gas-phase dissociative electron attachment e⁻ + BMe2(iPr) → BMe2 + iPr⁻ by r2SCAN-D4//ωB97X-D3(BJ) (remark: not checked against measurements) → 0 K thermochemical limit for the reaction 4.10 eV
neutral loss of CH3 on electron ionization of gaseous CH3CHF2 (products: CHF2⁺ + CH3 + 2 e⁻), parent molecule: 1,1-difluoroethane by ωB97M-V//ωB97X-D3(BJ) → 0 K thermochemical limit for the reaction 12.74 eV
fragmentation of gaseous SnH3(NCO) into SnH3 and NCO⁻ upon electron capture by ωB97M-V//ωB97X-D3(BJ) (remark: not checked against measurements) → 0 K thermochemical limit for the reaction 0.38 eV
PF3⁻ formation from gaseous Fe(PF3)3 by electron-induced ion-pair dissociation, leaving Fe(PF3)2⁺ by PBE0-D3(BJ)//ωB97X-D3(BJ) (remark: not checked against measurements) → 0 K thermochemical limit for the reaction 8.02 eV
O⁻ production by DEA to gas-phase WO2(OH) with WO(OH) as the neutral fragment by B2GP-PLYP-D3(BJ)//ωB97X-D3(BJ) (remark: not checked against measurements) → 0 K thermochemical limit for the reaction 6.02 eV
gas-phase dissociative electron attachment e⁻ + SeMe(CF3) → Se(CF3) + CH3⁻ by B2GP-PLYP-D3(BJ)//ωB97X-D3(BJ) (remark: not checked against measurements) → 0 K thermochemical limit for the reaction 2.79 eV
the gas-phase dissociative electron attachment e⁻ + BeMe2 → BeMe + CH3⁻ by B2GP-PLYP-D3(BJ)//ωB97X-D3(BJ) (remark: not checked against measurements) → 0 K thermochemical limit for the reaction 3.93 eV
gas-phase ion-pair formation e⁻ + Ti(OEt) → Ti⁺ + OEt⁻ + e⁻ by ωB97M-V//ωB97X-D3(BJ) (remark: not checked against measurements; unsure, as CCSD(T) disagrees; a ground state's spin is unsure) → 0 K thermochemical limit for the reaction 8.82 eV